{"formula": "beta-gallium(III) oxide", "sg": "C2/m", "case": "substitutional gold impurity at the gallium site, Ga site surrounded by 6 O atoms averaging 2.00 Å away, m_tot(q = -1) = 1 μB, m_tot(q = -2) = 0 μB", "xc": "HISS", "remark": "it has rearranged away from the named sites; the host also self-traps holes; such values missed their lab check", "vertical emission energy for radiative hole capture at charge state -2 [eV]": 2.54}